Calculated properties

| Formula | Space group | System | Functional | Remark | Specific surface energy [J/m^2] |
|---|---|---|---|---|---|
| NbTaMgBa3O9 | P3m1 | (11-21)-oriented surface | r²SCAN | - | 1.19 |
| Mo7Nb3 | C2/m | (401)-oriented surface | r2SCAN+rVV10 | - | 3.51 |
| ZnTiN2 | Pna21 | (010) surface | r2SCAN+rVV10 | - | 2.01 |
| Sb3AsTe6 | R3m | (11-20)-oriented surface | r²SCAN | - | 0.34 |
| Mg4AuTi5O16 | P1 | (01-2) surface | r²SCAN | may be polar | 0.98 |
| CuZrGe2 | P4/nmm | (113)-oriented surface | r²SCAN | - | 1.52 |
| SrLi2GeSe4 | I-42m | (101)-oriented surface | r2SCAN+rVV10 | - | 0.62 |
| ZnZr4Si | P4/mcc | (100)-oriented surface | r²SCAN | - | 1.84 |